Simulation summary

BaSi(PO$_4$)$_2$ [#12] was studied in r2SCAN0, where its electronic permittivity equals 2.59, its lowest optical vibration at Γ equals 91 cm⁻¹ and its highest vibration at Γ, with the longitudinal shift equals 1310 cm⁻¹.